First-principles data

rev-vdW-DF2//r2SCAN+rVV10 predicts that the reaction 1/2 I2(g) → I(surface) on clean InP(110) surface after uptake of 4.1 I atoms/nm² (1.47 nm² surface cell) (remark: r2SCAN+rVV10 missed its lab check on metals; a rebuilt layer, which a real surface needn't reach) has a mean reaction energy (from zero up to this coverage) of -1.34 eV and a mean reaction energy (from 2.7 per nm² up to this coverage) of -1.40 eV. r2SCAN+rVV10 gives a gain peak (mostly the O-H stretch of OH bonded to three Mg) in the infrared difference spectrum (after less before, reacting groups only, field normal to the surface, 20 cm-1 line width) of the step O-H* + Hf(NMe2)4 → O-Hf(NMe2)3* + HNMe2 on MgO(111) hydroxylated to 13.1 bridging OH per nm² (cell area 0.9 nm²) (remark: such values missed their lab check in r2SCAN+rVV10; the product may have lower forms) a harmonic wavenumber of 3866 cm-1. r2SCAN+rVV10 predicts that B on Cd's site in Mg3CdTe4 (P-43m) (an ordered alloy) has a unpaired electrons (charge +1) of 0.0, a unpaired electrons (charge 0) of 1 and a unpaired electrons (charge -1) of 0.0. r2SCAN+rVV10 predicts that the reaction O(g) → O(surface) on clean GaAs(110) surface after uptake of 4.4 O atoms/nm² (1.35 nm² surface cell) (remark: this method missed its lab check on metals; a rebuilt layer, which a real surface needn't reach) has a mean reaction energy (from zero up to this coverage) of -5.43 eV. HSE06//r2SCAN+rVV10 predicts that the removal of one surface atom as H2O(g) on initially bare a-HfO₂ with 10.0 HCl adsorbed per nm² (1.20 nm² surface cell) (remark: not checked against measurements; a rebuilt layer, which a real surface needn't reach; an upper bound; one patch of a glass that a learned potential made) has a removal energy (at the easiest site found, with any ligands taken from the surface) of 0.85 eV. DFT-PBEsol predicts that Mn interstitial migration in cubic yttrium sesquioxide (#206) (path: the lowest for long-range travel, charge +2) (remark: a rival form or path lies close; not checked against measurements) has a migration volume (positive if pressure raises the barrier) of -1.3 Å³. r2SCAN on r2SCAN+rVV10 geometries predicts that the reaction Hf-O + H2 → Hf-H + H-O of one molecule with one Hf-O bond in amorphous Hf2Si2O5N2 (at one 2.11 Å bond picked as typical, with the attacked Hf bonded to 4 O and 2 N, and the leaving O to 1 Si and 2 Hf at angles of 97° and 100° to the bond) (remark: barely checked against measurements; a learned potential made the glass; other bonds change too; probably about 0.2 eV too low, to judge by coupled cluster on molecules; the search is unsure in glasses with a metal; includes the molecule's move from another atom, where it may react more easily) has an activation barrier (from the molecule's lowest state beside the bond) of 2.25 eV. r2SCAN-D4//ωB97X-D3(BJ) gives the gas-phase dissociative ionization e⁻ + Co(CO)(NO)(NMe3) → Co(CO)(NMe3)⁺ + NO + 2 e⁻ (remark: not checked against measurements; the double hybrid and the other functionals disagree) a thermochemical threshold energy at 0 K of 8.29 eV. rev-vdW-DF2 gives Si₂H₆* → SiH₃SiH₂* + H* on Br-precovered, Si-terminated TaSi₂(101̄2) (7.9 Br/nm²) (surface cell area 1.53 nm²) (remark: not checked against measurements; the surface itself rearranges; it may split as it lands; an adsorbed state may be short-lived; the layer has a lower arrangement that the search missed; may include a further rebuilding of the surface) a reaction energy (each species adsorbed separately) of 0.55 eV. HISS predicts that P on Si's site next to a vacancy of C in 4H-SiC (P63mc) (on the quasi-cubic site of C and the quasi-cubic site of Si, net spin 0 μB at charge +1 and 1 μB at charge 0, in a metastable form at charge +1) has a mass-weighted displacement ΔQ between the charge states (+1/0) of 1.81 amu^½ Å and a largest displacement of an atom between the charge states (+1/0) of 0.20 Å. DFT (r2SCAN) predicts that an O atom (bonded to 3 In at 2.11 to 2.19 Å) (the lower in coupling of 2 such) in amorphous In₂O₃ (a-In₂O₃) (quenched structure 7, no defects) (remark: such values missed their lab check; a learned potential made the glass; the sign means little, as η is near 1) has a quadrupole coupling C_Q of ¹⁷O of 1.96 MHz and a field-gradient asymmetry η of 0.93. LAK on r2SCAN geometries gives a Zn atom (bonded to 4 O; 3.05 Å from the defect) at an O vacancy holding one H (charge -1; as H on metal; the missing O was bonded to 1 In and 3 Zn; nearest metals Zn at 1.8 Å, Zn at 2.0 Å, Zn at 2.2 Å, In at 2.7 Å and Zn at 3.0 Å) in amorphous In-Zn oxide (In:Zn = 1:5) (remark: such values missed their lab check; a learned potential made the glass; it may ionize in a larger cell; metals trap two of the electrons, and in HSE06 such forms are almost never as stable as charge +1; includes a lasting rearrangement of the glass) a quadrupole coupling C_Q of ⁶⁷Zn of 28.9 MHz. harmonic transition-state theory on optB88-vdW//rev-vdW-DF2 gives MoCl₄* + Si* ⟶ MoCl₃* + SiCl* on the mixed Mo-Si termination of tetragonal MoSi₂(110) (remark: the same calculation in rev-vdW-DF2 missed its lab check on barriers) a log10 of the forward rate constant in s⁻¹ (200 °C, per site at unit coverages) of 1.3, a log10 of the forward rate constant in s⁻¹ (300 °C, per site at unit coverages) of 3.4, a log10 of the forward rate constant in s⁻¹ (400 °C, per site at unit coverages) of 4.9 and a log10 of the backward rate constant in s⁻¹ (300 °C, per site at unit coverages) of 9.0. PBEsol on r2SCAN geometries gives La_Mo in molybdenum monophosphide (#187) (rich limits from the elemental reference phases or the onset of spontaneous vacancy formation, neglecting secondary compound phases) (remark: not checked against measurements) a solution energy (Mo-rich, La from bulk La) of 2.86 eV and a solution energy (P-rich, La from bulk La) of 1.34 eV. RPBE gives a •N≡Al3 center near the interface of Al₂O₃ on Al₀.₂₅Ga₀.₇₅N(0001) (1.1 Å into the Al0.25Ga0.75N from interface 2, the N face, (000-1), of Al0.25Ga0.75N against Al2O3, total charge 0, reaction: N-H → bare N + H on a nearby anion) (remark: one path at one site in one model; not checked against measurements) a forward barrier of 1.37 eV, a reverse barrier of 0.24 eV and a reaction energy (final less initial state) of 1.13 eV. r2SCAN on r2SCAN+rVV10 geometries gives an N atom (in C2H6N; bonded to 2 C, and to In of the surface) of the adsorbed product of the step SiMe3(NMe2) → SiMe3* + NMe2* on bare InAs(110) (coverage 0.64 per nm²) (remark: the product may have lower forms) a Bader charge of N (ground state) of -1.25 e, a Bader charge of N (with the core hole, counting its charge) of -1.19 e and an adsorbate's gain of Bader electrons with the core hole (which overstates the charge transfer) of 0.35. hybrid DFT (HSE06) gives Be_Zr in ordered Hf₀.₅Zr₀.₅O₂ (#65) a distance from the Be atom to its nearest neighbour, O (charge +3) of 1.56 Å, a displacement of the Be atom from the lattice site (charge +3) of 1.34 Å, a distance from the Be atom to its nearest neighbour, O (charge +2) of 1.60 Å, a displacement of the Be atom from the lattice site (charge +2) of 0.93 Å, a distance from the Be atom to its nearest neighbour, O (charge -2) of 1.58 Å and a displacement of the Be atom from the lattice site (charge -2) of 1.08 Å. DFT (r2SCAN) gives C interstitial migration in rhodium monosilicide (#62) (at the highest-energy saddle point for 3D diffusion, C coordinated by 2 Si and 2 Rh) a Bader charge of C of -1.70 e and a Bader volume of C of 11.1 Å³. RPBE//rev-vdW-DF2 gives the step in which surface-bound cyclopentadienyl reacts with one O adatom to leave the CCHCHCHCH ring and OH bound to Cu(111) an activation barrier from the separately adsorbed reactants of 1.15 eV. hybrid DFT (HSE06) predicts that Ga_Al–v_N in aluminium nitride (charge +2, spin 1/2, about Cs symmetry, nucleus: Al with 3 N at 1.82 Å, 3.63 Å from the atom with the most spin) has a quadrupole coupling eQVzz/h of ²⁷Al of 28.2 MHz, a field-gradient asymmetry η of 0.01, a net spin on the atom (in its Voronoi cell) of 0.065 electrons, a net s spin on the atom (in its PAW sphere) of -0.001 electrons, a net p spin on the atom (in its PAW sphere) of 0.003 electrons and a net d spin on the atom (in its PAW sphere) of 0.003 electrons. r2SCAN with half a core hole predicts that an O atom (neighbours Ga at 1.83 Å (which has 4 O), Ga at 1.85 Å (4 O), Zn at 2.06 Å (4 O)) in low-density amorphous InGaZnO₄ (5.53 g/cm³) (defect-free, melt-quenched sample 8, broadened by 1 eV, energy scale aligned to the experimental peak of ZnO) (remark: such values missed their lab check; a learned potential made the glass) has an onset of the O K-edge absorption (where the cross-section reaches 0.25 Mb) of 532.58 eV, a centroid of the O K-edge absorption (over 528 to 548 eV) of 539.16 eV, a peak energy of the O K-edge absorption (1st of 4 peaks) of 535.1 eV, a peak energy of the O K-edge absorption (2nd of 4 peaks) of 537.6 eV, a peak energy of the O K-edge absorption (3rd of 4 peaks) of 542.7 eV and a peak energy of the O K-edge absorption (4th of 4 peaks) of 546.0 eV. hybrid DFT (HSE06) predicts that interstitial hydrogen in amorphous indium hafnium oxide (In:Hf = 5:1) (avg. of 3 sites, 2 In + 1 Hf around the O of the OH group) (remark: a learned potential made the glass; not checked against measurements) has a lowest single-hop barrier (charge +1, the proton moves to another O) of 0.96 eV. rev-vdW-DF2//r2SCAN+rVV10 gives the ligand transfer O* + NbCl5 → O-NbCl4* + Cl*, which hands Cl to a top Al atom (originally bonded to 3 O) on amorphous Al₂O₃ at zero adsorbate coverage (1.11 nm² surface cell) (remark: not checked against measurements; a higher saddle may lie on the way; one patch of a glass that a learned potential made) a transition-state energy (relative to the separated reactants) of -1.69 eV and a reverse barrier of 0.37 eV. RPBE//r2SCAN+rVV10 predicts that the reaction 1/2 H2(g) → H(surface) on initially bare Co(0001), after adsorbing 1.6 H per nm² (0.63 nm² cell) (remark: r2SCAN+rVV10 missed its lab check; its electronic state is in doubt) has a mean reaction energy (from zero up to this coverage) of -0.39 eV. DFT-PBEsol predicts that polar orthorhombic (Pca21) ZrO2 with Lu on 6.25% of the cation sites and compensating vacancies on 1.56% of the O sites ((111) film at -2% biaxial strain, one quasi-random Zr30Lu2O63 cell, uniform polarization reversal with the polar and spacer layers swapping roles) (remark: the same calculation in r2SCAN+rVV10 missed its lab check; real films switch at far lower fields) has an intrinsic coercive field from the path's steepest slope (forward) of 8.3 MV/cm and an intrinsic coercive field from the path's steepest slope (backward) of 5.8 MV/cm. PBE0-D3(BJ)//ωB97X-D3(BJ) predicts that the product complex of the gas-phase protolysis MgCp2 + HCl → MgCpCl + CpH (singlet) (remark: not checked against measurements) has an enthalpy at 298 K relative to the separated reactants of -79.1 kJ/mol. r2SCAN+rVV10 predicts that polar orthorhombic (Pca21) HfO₂ with Ce on 12.5% of the cation sites (coherent with the (001) plane of the polar phase at +2% biaxial strain, in its own most stable orientation, one SQS supercell (Hf₂₈Ce₄O₆₄)) (remark: not checked against measurements) has an energy relative to the polar Pca21 film of -13.7 meV per formula unit. ωB97M-V/SMD//B3LYP-D4 predicts that the scission by aqueous OH⁻ of the Sn–N bond in a SnF₃-NHSn(OH)₃ cluster modeling the oxidized surface of tin nitride (with 3 extra water molecules treated explicitly, 1 mol L⁻¹ etchant, via hydrolysis) (remark: this method missed its lab check; includes the metal's uptake of water; the metal may hold too few waters; forms with a further bridge, which can be much lower, were left out) has a Gibbs energy of the reactant complex relative to the separated reactants (25 °C) of -251.3 kJ/mol and a Gibbs energy of the product complex relative to the separated reactants (25 °C) of -244.4 kJ/mol. BEEF-vdW on rev-vdW-DF2 geometries predicts that an ordered monolayer of the phosphonic acid C6H7O3P (R-PO(OH)2 → RPO3* + H2, R = phenyl) on bare Pt(111) (remark: not checked against measurements; a small difference, which magnifies errors) has a reaction energy per added molecule (on going from 3.75 to 4.28 per nm², negative if favourable) of 0.7 eV and a reaction energy per added molecule (on going from 4.28 to 5.00 per nm², negative if favourable) of 1.2 eV. r2SCAN+rVV10 predicts that a Ge dangling bond (backed by two Si and one Ge) near the interface of SiO2 on relaxed Si0.25Ge0.75(001) (1.4 Å into the Si0.25Ge0.75 from interface 1, total charge 0, reaction: Ge• + HCl → Ge-Cl + H) (remark: one path at one site in one model; the released atom ends up bonded, not free; not checked against measurements) has a forward barrier of 0.90 eV, a reverse barrier of 1.08 eV and a reaction energy (final less initial state) of -0.17 eV. RPBE on rescaled PBEsol geometries gives the antimony impurity atom on the (110) facet of molybdenum (#229) (non-reconstructed (5 4 1̄) slab, steps ∥ [11̄1], 11.5 Å terraces, 8.1 Å of step per Sb atom) (remark: the same calculation in r2SCAN+rVV10 missed its lab check) a binding energy to the step (from its best terrace site to its best step site, positive if it gathers at steps) of 0.49 eV, a change in the step energy per length (on moving the Sb from the terrace to the step) of -59 meV/Å, a log10 of the ratio of its best step site's occupancy to its best terrace site's (dilute Boltzmann estimate at 25 °C) of 8.3, a log10 of the ratio of its best step site's occupancy to its best terrace site's (dilute Boltzmann estimate at 200 °C) of 5.2 and a log10 of the ratio of its best step site's occupancy to its best terrace site's (dilute Boltzmann estimate at 400 °C) of 3.7. ωB97M-V/C-PCM//B3LYP-D4 gives the aqueous cleavage of the Si-As bond of SiF3-AsH2 (a cluster model of arsenic-doped silicon) by HF (plus 3 explicit H2O, etchant conc. 1 M, proceeding associatively) (remark: this method missed its lab check; in ωB97M-V/SMD it lies below a neighboring minimum, so is no barrier from that side) a Gibbs energy of the first transition state relative to the separated reactants (Si-F forms and H transfer, 25 °C) of 38.6 kJ/mol.